With HSE06 hybrid DFT, we obtain for wurtzite Ga0.75Sc0.25N with 8.33% B on the cation sublattice (stress-free, one quasi-random Ga32Sc12B4N48 cell, single domain) (remark: not checked against measurements) an elastic modulus C11 of 280 GPa, an elastic modulus C12 of 129 GPa, an elastic modulus C13 of 114 GPa, an elastic modulus C33 of 272 GPa and an elastic modulus C44 of 83 GPa.
Calculations on wurtzite Ga0.75Sc0.25N with 2.08% In on the cation sublattice (stress-free, one quasi-random Ga35Sc12InN48 cell, single domain) with r2SCAN meta-GGA (remark: not checked against measurements) yield an elastic modulus C11 of 296 GPa, an elastic modulus C12 of 136 GPa, an elastic modulus C13 of 116 GPa, an elastic modulus C33 of 268 GPa and an elastic modulus C44 of 80 GPa.
With DFT (PBEsol), we obtain for wurtzite AlN with 33.3% Sc on the cation sublattice ((0001) film at +3% biaxial strain, one quasi-random Al32Sc16N48 cell, single domain) (remark: not checked against measurements) an elastic modulus C11 of 278 GPa, an elastic modulus C12 of 140 GPa, an elastic modulus C13 of 133 GPa, an elastic modulus C33 of 109 GPa and an elastic modulus C44 of 123 GPa.
Calculations on polar orthorhombic HfO2 (space group Pca2_1) with 6.25% of the cations replaced by Al and 6.25% by Nb ((001) film at -2% biaxial strain, one quasi-random Hf28Al2Nb2O64 cell, single domain, axis 1 the long one and 3 along the polarization as counted from fluorite) with r2SCAN meta-GGA (remark: not checked against measurements) yield an elastic modulus C11 of 434 GPa, an elastic modulus C22 of 412 GPa, an elastic modulus C33 of 423 GPa, an elastic modulus C23 of 152 GPa, an elastic modulus C13 of 126 GPa and an elastic modulus C12 of 182 GPa.
Calculations on wurtzite AlN with 8.33% B on the cation sublattice (stress-free, one quasi-random Al44B4N48 cell, single domain) with r2SCAN meta-GGA (remark: not checked against measurements) yield an elastic modulus C11 of 422 GPa, an elastic modulus C12 of 141 GPa, an elastic modulus C13 of 111 GPa, an elastic modulus C33 of 394 GPa and an elastic modulus C44 of 128 GPa.
Calculations on wurtzite Al0.75Sc0.25N with Zn on 2.08% of the cation sites and Zr on 2.08% of the cation sites (stress-free, one quasi-random Al34Sc12ZrZnN48 cell, single domain) with r2SCAN+rVV10 (remark: not checked against measurements) yield an elastic modulus C11 of 323 GPa, an elastic modulus C12 of 148 GPa, an elastic modulus C13 of 130 GPa, an elastic modulus C33 of 246 GPa and an elastic modulus C44 of 102 GPa.
With r2SCAN+rVV10, we obtain for wurtzite AlN with Mg on 8.33% of the cation sites and O on 8.33% of the anion sites (stress-free, one quasi-random Al44Mg4N44O4 cell, single domain) (remark: not checked against measurements) an elastic modulus C11 of 381 GPa, an elastic modulus C12 of 137 GPa, an elastic modulus C13 of 108 GPa, an elastic modulus C33 of 348 GPa and an elastic modulus C44 of 114 GPa.
With r2SCAN meta-GGA, we obtain for polar o-phase HfO2 with Ce on 12.5% of cation sites, the dopants occupying neighbouring cation planes one after another, perpendicular to the Pca2_1 c axis (stress-free, Hf28Ce4O64 cell, single domain, axis 1 the long one and 3 along the polarization as counted from fluorite) (remark: not checked against measurements) an elastic modulus C11 of 350 GPa, an elastic modulus C22 of 400 GPa, an elastic modulus C33 of 391 GPa, an elastic modulus C23 of 136 GPa, an elastic modulus C13 of 109 GPa and an elastic modulus C12 of 143 GPa.
With r2SCAN+rVV10, we obtain for Pb-substituted polar orthorhombic HfO2 with Pb on 3.12% of cation sites and 1.56% of the O sites vacant to compensate it (stress-free, one quasi-random Hf31PbO63 cell, single domain, axis 1 the long one and 3 along the polarization as counted from fluorite) (remark: not checked against measurements) an elastic modulus C11 of 390 GPa, an elastic modulus C22 of 386 GPa, an elastic modulus C33 of 385 GPa, an elastic modulus C23 of 124 GPa, an elastic modulus C13 of 111 GPa and an elastic modulus C12 of 144 GPa.
With DFT-LDA, we obtain for Ge-substituted Pca2₁ Hf0.5Zr0.5O2, 6.25% of cation sites (stress-free, one quasi-random Hf15Zr15Ge2O64 cell, single domain, axis 1 the long one and 3 along the polarization as counted from fluorite) (remark: not checked against measurements) an elastic modulus C11 of 358 GPa, an elastic modulus C22 of 392 GPa, an elastic modulus C33 of 391 GPa, an elastic modulus C23 of 138 GPa, an elastic modulus C13 of 117 GPa and an elastic modulus C12 of 144 GPa.
Calculations on (Mg, Si)-codoped w-Al0.67Sc0.33N with Mg on 8.33% and Si on 8.33% of cation sites (stress-free, one quasi-random Al24Sc16Si4Mg4N48 cell, single domain) with DFT (PBEsol) (remark: not checked against measurements) yield an elastic modulus C11 of 282 GPa, an elastic modulus C12 of 143 GPa, an elastic modulus C13 of 129 GPa, an elastic modulus C33 of 166 GPa and an elastic modulus C44 of 93 GPa.
Calculations on wurtzite BeO with 25% Mg on the cation sublattice (stress-free, one quasi-random Be36Mg12O48 cell, single domain) with r2SCAN meta-GGA (remark: not checked against measurements) yield an elastic modulus C11 of 331 GPa, an elastic modulus C12 of 126 GPa, an elastic modulus C13 of 116 GPa, an elastic modulus C33 of 312 GPa and an elastic modulus C44 of 107 GPa.
With r2SCAN+rVV10, we obtain for wurtzite ZnO with 8.33% Ca on the cation sublattice ((0001) film at +2% biaxial strain, one quasi-random Zn44Ca4O48 cell, single domain) (remark: not checked against measurements) an elastic modulus C11 of 195 GPa, an elastic modulus C12 of 122 GPa, an elastic modulus C13 of 106 GPa, an elastic modulus C33 of 153 GPa and an elastic modulus C44 of 41 GPa.
With r2SCAN+rVV10, we obtain for wurtzite ZnO with 8.33% Be on the cation sublattice ((0001) film at 0% biaxial strain, one quasi-random Zn44Be4O48 cell, single domain) (remark: not checked against measurements) an elastic modulus C11 of 221 GPa, an elastic modulus C12 of 133 GPa, an elastic modulus C13 of 118 GPa, an elastic modulus C33 of 235 GPa and an elastic modulus C44 of 41 GPa.
Calculations on polar orthorhombic (Pca21) ZrO2 with Al on 6.25% of the cation sites and F on 3.12% of the anion sites (stress-free, one quasi-random Zr30Al2O62F2 cell, single domain, axis 1 the long one and 3 along the polarization as counted from fluorite) with DFT-LDA (remark: not checked against measurements) yield an elastic modulus C11 of 356 GPa, an elastic modulus C22 of 384 GPa, an elastic modulus C33 of 375 GPa, an elastic modulus C23 of 134 GPa, an elastic modulus C13 of 111 GPa and an elastic modulus C12 of 147 GPa.
Calculations on oxygen-doped wurtzite Al0.75Sc0.25N (12.5% of the anion sites) with 4.17% compensating cation vacancies (stress-free, one quasi-random Al34Sc12N42O6 cell, single domain) with DFT-LDA (remark: not checked against measurements) yield an elastic modulus C11 of 300 GPa, an elastic modulus C12 of 146 GPa, an elastic modulus C13 of 122 GPa, an elastic modulus C33 of 220 GPa and an elastic modulus C44 of 96 GPa.
With DFT-LDA, we obtain for polar orthorhombic (Pca21) ZrO2 with Ce on 12.5% of the cation sites ((111) film at 0% biaxial strain, one quasi-random Zr28Ce4O64 cell, single domain, axis 1 the long one and 3 along the polarization as counted from fluorite) (remark: not checked against measurements) an elastic modulus C11 of 373 GPa, an elastic modulus C22 of 388 GPa, an elastic modulus C33 of 378 GPa, an elastic modulus C23 of 143 GPa, an elastic modulus C13 of 137 GPa and an elastic modulus C12 of 160 GPa.
With r2SCAN meta-GGA, we obtain for wurtzite GaN with 8.33% La on the cation sublattice ((0001) film at -2% biaxial strain, one quasi-random Ga44La4N48 cell, single domain) (remark: not checked against measurements) an elastic modulus C11 of 327 GPa, an elastic modulus C12 of 153 GPa, an elastic modulus C13 of 112 GPa, an elastic modulus C33 of 360 GPa and an elastic modulus C44 of 75 GPa.
With DFT (PBEsol), we obtain for Pb-substituted polar orthorhombic HfO2 with Pb on 6.25% of cation sites and 3.12% of the O sites vacant to compensate it (stress-free, one quasi-random Hf30Pb2O62 cell, single domain, axis 1 the long one and 3 along the polarization as counted from fluorite) (remark: not checked against measurements) an elastic modulus C11 of 344 GPa, an elastic modulus C22 of 338 GPa, an elastic modulus C33 of 339 GPa, an elastic modulus C23 of 112 GPa, an elastic modulus C13 of 100 GPa and an elastic modulus C12 of 125 GPa.